{"formula": "LaSc4GeN3", "sg": "No. 63", "xc": "r²SCAN", "B0 [GPa]": 110}
{"formula": "MnTi2O6", "sg": "No. 65", "case": "neutral oxygen-site vacancy, O-rich", "xc": "r²SCAN", "formation enthalpy [eV]": 2.50}
{"formula": "AcVO4", "sg": "No. 88", "case": "silicon-on-vanadium substitution", "xc": "r²SCAN, against HSE06's band edges", "acceptor transition level relative to the valence band maximum [eV]": 1.50, "energy separation between the deepest defect level and the nearest band edge [eV]": 1.50}
{"formula": "Li2Ir", "sg": "No. 164", "xc": "r²SCAN", "B0 [GPa]": 75}
{"formula": "BaPt4Cu(20-21) slab", "sg": "No. 187", "xc": "r²SCAN", "γ_surf [J/m²]": 1.44}
{"formula": "KVN2", "sg": "No. 15", "xc": "r²SCAN", "formation energy per atom [eV atom⁻¹]": -0.93}
{"formula": "KZr2N3", "sg": "No. 160", "xc": "r²SCAN", "cell volume per atom [Å^3/atom]": 14.2}
{"formula": "Sc15VFeRu8Pt7", "sg": "R3m", "xc": "r²SCAN", "cell volume per atom [Å^3/atom]": 16.6}